Simulation summary

O vacancy with added H near the amorphous La2O3/amorphous SiO2 interface (1.6 Å into the amorphous SiO2 from interface 1) was studied in DFT (r2SCAN) (remark: one site in one model; a metastable level in HSE06; the same calculation in HSE06 missed its lab check), where its (0/-1) charge transition level above the VBM of amorphous La2O3 equals 2.19 eV.